crystal, symmetry, method, result
HfPd6Cu, P4/mmm, r²SCAN, interband ε2 (0.5 eV) 47; interband ε2 (0.75 eV) 41; interband ε2 (1 eV) 44; interband ε2 (1.25 eV) 23; interband ε2 (1.5 eV) 17; interband ε2 (2 eV) 20
Sr3Pd4Zn2, #12, r²SCAN, interband ε2 (3 eV) 6.7; interband ε2 (5 eV) 3.6
La3BiNTe, P21/m, r²SCAN+rVV10, interband ε2 (3 eV) 7.0; interband ε2 (5 eV) 8.5
Mn2PtAl, #119, r²SCAN, interband ε2 (3 eV) 17; interband ε2 (5 eV) 8.7
Sc2PdPtGa4, #38, r²SCAN, interband ε2 (0.5 eV) 41; interband ε2 (0.75 eV) 26; interband ε2 (1 eV) 25; interband ε2 (1.25 eV) 27; interband ε2 (1.5 eV) 26; interband ε2 (2 eV) 20
Li3HoSb2, #164, r²SCAN, interband ε2 (3 eV) 14; interband ε2 (5 eV) 11
GdMg2, Fd-3m, r²SCAN, interband ε2 (3 eV) 10; interband ε2 (5 eV) 6.8
EuMn2P2, #164, r²SCAN, interband ε2 (3 eV) 8.3; interband ε2 (5 eV) 7.9
Er3NiAl3Ge2, #189, r²SCAN, interband ε2 (3 eV) 17; interband ε2 (5 eV) 9.0
SrGa2Ge2, #62, r²SCAN, interband ε2 (0.5 eV) 14; interband ε2 (0.75 eV) 7.8; interband ε2 (1 eV) 9.4; interband ε2 (1.25 eV) 11; interband ε2 (1.5 eV) 14; interband ε2 (2 eV) 25
Ba3Ag2Ga2, #12, r²SCAN, interband ε2 (3 eV) 8.5; interband ε2 (5 eV) 4.2
Sc2GaAl2, #127, r²SCAN, interband ε2 (0.5 eV) 39; interband ε2 (0.75 eV) 42; interband ε2 (1 eV) 39; interband ε2 (1.25 eV) 35; interband ε2 (1.5 eV) 21; interband ε2 (2 eV) 23